According to MACE-MPA-0 (machine-learned potential), CoCuAl2 [P4/mmm] (-3% uniaxial strain along [001]) has a volume of 12.2 Å³ per atom.